DFT results

r2SCAN+rVV10 predicts that the reaction O-H* + AlCl3 → O-AlCl2* + HCl (first ligand exchange) on hydroxylated m-HfO2(-111) with 2.3 terminal OH, 2.3 bridging OH and 2.3 H2O per nm² (1.31 nm² supercell) (remark: other bonds change too) has a TS bond length of the new H-Cl bond of 1.50 Å, a TS bond length of the new Al-O bond of 1.92 Å, a TS bond length of the scissile O-H bond of 1.29 Å, a TS bond length of the scissile Al-Cl bond of 3.34 Å and a lower bound for the imaginary frequency ν‡ at the saddle point of 259 cm⁻¹.